r2SCAN run on BiO6ScW (No. 163) finished: nearest neighbours (W–O) = 1.92 Å, nearest neighbours (Sc–O) = 2.09 Å, nearest neighbours (Bi–O) = 2.38 Å
r2SCAN+rVV10 run on Ba6SSe2Te3 (No. 12) finished: nearest neighbours (Ba–S) = 3.27 Å, nearest neighbours (Ba–Se) = 3.32 Å, nearest neighbours (Ba–Te) = 3.45 Å
r2SCAN run on strontium hexaaluminate (No. 186) finished: nearest neighbours (Al–O) = 1.76 Å, nearest neighbours (Sr–O) = 2.71 Å
r2SCAN run on Ba3RhZn3 (C2/m) finished: nearest neighbours (Rh–Zn) = 2.58 Å, nearest neighbours (Zn–Zn) = 2.76 Å, nearest neighbours (Ba–Zn) = 3.24 Å
r2SCAN run on AcScRuO6 (P312) finished: nearest neighbours (Ru–O) = 1.92 Å, nearest neighbours (Sc–O) = 2.09 Å, nearest neighbours (Ac–O) = 2.52 Å
r2SCAN run on AsCoNi5 (No. 123) finished: nearest neighbours (Ni–As) = 2.34 Å, nearest neighbours (Co–Ni) = 2.48 Å, nearest neighbours (Ni–Ni) = 2.48 Å
r2SCAN run on EuGePt (No. 198) finished: nearest neighbours (Pt–Ge) = 2.39 Å, nearest neighbours (Eu–Pt) = 3.25 Å
r2SCAN run on CsRu(SO4)2 (R-3) finished: nearest neighbours (S–O) = 1.45 Å, nearest neighbours (Ru–O) = 2.05 Å, nearest neighbours (Cs–O) = 3.08 Å